First-principles data

Ag3Au4Sn (space group I4/mmm) / DFT (r2SCAN) / single-crystal elastic constant C11 140 GPa / single-crystal elastic constant C12 88.4 GPa / single-crystal elastic constant C13 113 GPa / single-crystal elastic constant C33 135 GPa / single-crystal elastic constant C44 41.0 GPa / single-crystal elastic constant C66 5.3 GPa
hexagonal As3 Pd6 Y2 (space group P-62m, #189) / DFT (r2SCAN) / formation energy -0.84 eV atom⁻¹